Calculated properties

r2SCAN+rVV10 run on (010) 180° DW in polar Pca21-phase Hf0.5Zr0.5O2, with the tetragonal pattern reversed and the polar layers shifted by half a cell, cations ordered in planes that alternate along a finished: mean bond length d_av of Zr away from the domain wall = 2.159 angstrom, mean bond length d_av of Hf away from the domain wall = 2.144 angstrom, average bond length of Hf at the domain wall = 2.145 angstrom, average bond length of Zr at the domain wall = 2.160 angstrom, mean bond length l_av of Hf at the top of the barrier to domain-wall motion = 2.157 angstrom, mean bond length l_av of Zr at the top of the barrier to domain-wall motion = 2.177 angstrom
r2SCAN+rVV10 run on TiO2 in the anatase structure with Ti-site substitution of 4 Zr per 8 f.u., one quasi-random cell, stress-free, space group P21 (remark: not checked against measurements) finished: average length of the bonds to zirconium = 2.073 angstrom, effective coordination number (ECoN) of Zr = 5.9, average length of the bonds to titanium = 1.960 angstrom, effective coordination number (ECoN) of Ti = 5.8
r2SCAN+rVV10 run on (100) 180° DW in polar Pca21-phase ZrO2, with the tetragonal pattern reversed and the polar layers in register finished: mean bond length d_av of Zr away from the domain wall = 2.160 angstrom, average bond length of Zr at the domain wall = 2.172 angstrom, mean bond length l_av of Zr at the top of the barrier to domain-wall motion = 2.162 angstrom
r2SCAN+rVV10 run on Ti-site-substituted TiO2 of α-PbO2 type containing 3 Zr per 8-formula-unit cell, one quasi-random cell, stress-free, space group P1 (remark: not checked against measurements; the α-PbO2-type cell's phonons weren't tested) finished: average length of the bonds to zirconium = 2.072 angstrom, effective coordination number (ECoN) of Zr = 5.7, average length of the bonds to titanium = 1.941 angstrom, effective coordination number (ECoN) of Ti = 5.3
r2SCAN+rVV10 run on (010) 180° DW in polar Pca21-phase Zr0.750Ti0.250O2, with the tetragonal pattern reversed and the polar layers in register, which is locally Pbca, one random arrangement of 168 sites finished: mean bond length d_av of Zr away from the domain wall = 2.168 angstrom, mean bond length d_av of Ti away from the domain wall = 2.013 angstrom, average bond length of Zr at the domain wall = 2.160 angstrom, average bond length of Ti at the domain wall = 2.066 angstrom
r2SCAN+rVV10 run on perovskite superlattice with SrTiO3 and CaZrO3 layered parallel to the (111) plane, 3 and 1 cation planes in turn, stress-free, space group R3 (remark: not checked against measurements) finished: average length of the bonds to zirconium = 2.071 angstrom, shortest Zr–ligand distance = 2.043 angstrom, effective coordination number (ECoN) of Zr = 6, largest deviation of Zr from its ideal lattice site = 0.10 angstrom, largest deviation of O from its ideal lattice site = 0.43 angstrom
r2SCAN+rVV10 run on a (001) superlattice of perovskite SrTiO3 and BaZrO3, 1 and 1 cation planes in turn, stress-free, space group Pc (remark: not checked against measurements) finished: average length of the bonds to zirconium = 2.085 angstrom, shortest Zr–ligand distance = 2.060 angstrom, effective coordination number (ECoN) of Zr = 6, largest deviation of Zr from its ideal lattice site = 0.05 angstrom, largest deviation of O from its ideal lattice site = 0.43 angstrom